Computed values

At the DFT (r2SCAN) level, Y2Ir4ZnGa3 (P-4m2) shows a Re εr at 633 nm wavelength of 0.17 and an imaginary permittivity ε″ at 633 nm of 25.

According to DFT (r2SCAN), CaLaRh2 (Fm-3m) has a Re εr at 633 nm wavelength of -2.3 and an imaginary permittivity ε″ at 633 nm of 12.

According to DFT (r2SCAN), Ca7Al10 (R-3m) has a Re εr at 633 nm wavelength of -2.4 and an imaginary permittivity ε″ at 633 nm of 20.

At the DFT (r2SCAN) level, VRu5Ga4 (P4/mmm) shows a Re εr at 633 nm wavelength of 4.3 and an imaginary permittivity ε″ at 633 nm of 19.

According to r²SCAN+rVV10, Y6GeAs2Te3 (C2/m) has a Re εr at 633 nm wavelength of 7.7 and an imaginary permittivity ε″ at 633 nm of 7.8.

According to r²SCAN+rVV10, AuSb2 (P-3m1) has a Re εr at 633 nm wavelength of -41 and an imaginary permittivity ε″ at 633 nm of 21.

According to DFT (r2SCAN), AuZn3 (P63/mmc) has a Re εr at 633 nm wavelength of -5.7 and an imaginary permittivity ε″ at 633 nm of 30.

According to DFT (r2SCAN), ZrPdAgIn (F-43m) has a Re εr at 633 nm wavelength of 1.3 and an imaginary permittivity ε″ at 633 nm of 12.